When tetragonal BaBiCu2Sb in P4/nmm, #129 is calculated with r²SCAN+rVV10, the interband ε2 (0.5 eV) is 40, the interband ε2 (0.75 eV) is 22, the interband ε2 (1 eV) is 12, the interband ε2 (1.25 eV) is 6.8, the interband ε2 (1.5 eV) is 5.0 and the interband ε2 (2 eV) is 10. We ran r²SCAN + SOC on monoclinic lead(II) sulfide in P2_1/m, #11 and found that its valence spin splitting is 0.00 meV, its valence spin splitting coefficient α is 0.00 eV Å, its conduction spin splitting is 0.00 meV and its conduction spin splitting coefficient α is 0.00 eV Å.